Computed values

CaCuO3 in Pnma, no. 62
functional: DFT (r2SCAN)
total magnetic moment per atom: 0.00 μ_B/atom

Sr2Pr3Nb3O14 in C2
functional: DFT (r2SCAN)
E_f: -3.33 eV per atom

BeAl2SiN4 in Pc
functional: DFT (r2SCAN)
remark: without LO-TO splitting
highest Γ-point phonon frequency: 910 cm⁻¹

As2TeO8 in P41, no. 76
functional: r²SCAN+rVV10
shear modulus G: 86 GPa
Young's modulus: 206 GPa

ordered Cu2Cd0.5Zn0.5SnS4 in P-42m, no. 111
functional: hybrid DFT (HSE06)
total magnetic moment per atom: 0.00 μ_B/atom

Cs8AuTl6In5 in R-3c, no. 167
functional: hybrid DFT (HSE06)
calculated band-gap energy: 0.00 eV

ScTi2W2MoC6 in R3m, no. 160
functional: DFT (r2SCAN)
total magnetic moment per atom: 0.00 μ_B/atom

NaBO2 in R-3c, no. 167
functional: DFT (r2SCAN)
total magnetic moment per atom: 0.00 μ_B/atom

LiZr4Rh4Cu3Sn4 in P-43m
functional: r²SCAN+rVV10
density ρ: 9.08 g/cc
decomposition energy (negative if stable): 46 meV/atom
cohesive energy E_c: 5.34 eV per atom

Zn2BeO3 in Imm2, no. 44
functional: DFT (r2SCAN)
high-frequency dielectric constant ε_∞ (r2SCAN): 3.77

K3Na3CaMn12Ga4As12Te4 in P-3m1
functional: DFT (r2SCAN)
volume: 24.9 Å^3/atom

Si3F10 in C2, no. 5
functional: r²SCAN with independent particles and HSE06's gap, at 589 nm
birefringence at 589 nm (if below the direct band gap): 0.193
index of refraction at λ = 589 nm (if hν is below the direct bandgap): 1.36